According to GFN1-xTB (tight binding), monoclinic Ga3AlAs4 (space group Cm) has a volume of 23 Å³ per atom. At the DFT-PBEsol level, monoclinic CdHg2Zn3O6 (space group Cm) ((100) in-plane biaxial strain of +1.5%) shows a longest distance from Cd to its first shell of neighbours of 2.219 Å and a strain normal to the (100) plane of -1.659 %. According to PET-OMat-S (machine-learned potential), hexagonal MnGa2SnO6 (space group P-6m2) (remark: without LO-TO splitting) has a top optical phonon of 684 cm⁻¹. At the MACE-MPA-0 (machine-learned potential) level, hexagonal LiZnSb (space group P63mc) shows a volume of 21 Å³ per atom.